Simulation summary

r2SCAN meta-GGA run on amorphous Ga-Zn oxide (Ga:Zn = 1:2), O atom (bonded to 1 Ga and 2 Zn; 2.47 Å from the defect) at an O vacancy holding one H (charge -1; as H on metal; the missing O was bonded to 1 Ga and 3 Zn; nearest metals Zn at 1.7 Å, Ga at 1.9 Å, Zn at 1.9 Å, Zn at 2.0 Å and Zn at 3.5 Å) (remark: such values missed their lab check; a learned potential made the glass; it may ionize in a larger cell; metals trap two of the electrons, and in HSE06 such forms are almost never as stable as charge +1) finished: ¹⁷O quadrupole coupling constant (C_Q) = 4.56 MHz, asymmetry parameter η of the electric field gradient tensor = 0.73
PBEsol on HSE06 geometries run on monoclinic HfO2, Mg–Y defect pair (Mg_Hf–Y_Hf), charge state 0, total spin 1/2, approximate point group C1 finished: total spin population on the Hf atoms = -0.01 electrons, total spin population on the Mg atoms = 0.00 electrons, total spin population on the O atoms = 1.01 electrons, total spin population on the Y atoms = 0.00 electrons
PBEsol ΔSCF on r2SCAN+rVV10 geometries run on Cl:Si0.5Ge0.5(100)-(2×1) with both atoms of every dimer singly Cl-terminated, C atom (in C4H10Al; bonded to 2 H, C and Al; one of 2 alike) of reacted AlEt3 (split into C4H10AlCl (with Cl from the slab, with no bond to the surface) and C2H5 (on Si)), θ = 0.82 nm⁻² (remark: not checked against measurements; one random arrangement of the alloy; other products may be lower) finished: binding-energy shift ΔE_B of the C 1s level relative to C with 2 H, C and Al as neighbors in gaseous Et3Al = -1.00 eV
r2SCAN+rVV10//rev-vdW-DF2 run on reaction AlH(CH3)2* → AlH(CH3)* + CH3* on Al/Ni-terminated NiAl(110) precovered with 7.5 CH3 per nm², surface cell area 0.94 nm² (remark: the same calculation in rev-vdW-DF2 missed its lab check on clean surfaces' barriers; the layer rearranges into a lower form than its reference; an adsorbed state may be short-lived; the barrier may be far too high, as the path may not begin at the reactant's lowest pose; counts from the reactant's rearranged layer; the top may be too high, as its layer is in a higher form than the reactant's) finished: barrier height from the adsorbed reactant to the transition state = 0.77 eV